According to GW (G0W0@PBE), triclinic BrTe (P1̄) (same cell size and shape as TeI) has a theoretical direct band gap of 1.864 eV.